First-principles data

tetragonal AlZn4Pd5 (space group P4/mmm, tetragonal), (110)-oriented surface, d_slab = 8.6 Å / HISS (remark: doubtful: it includes the strain energy of another functional's geometry) / surface energy: 1.28 J/m²
orthorhombic ordered CdSe0.5Te0.5 (space group Pmn21, orthorhombic), (010)-oriented surface, d_slab = 8.9 Å / PET-MAD-S 1.6 (machine-learned potential) / surface energy: 0.27 J/m²
hexagonal Pt5Co (space group P-62m, hexagonal), (10-10)-oriented surface, d_slab = 12.3 Å / DFT-HSE06 (remark: doubtful: it includes the strain energy of another functional's geometry) / surface energy: 1.57 J/m²
tetragonal AuNbZr2 (space group P4/mmm, tetragonal), (110)-oriented surface, d_slab = 4.8 Å / SCAN+rVV10 (remark: doubtful: it includes the strain energy of another functional's geometry) / surface energy: 1.87 J/m²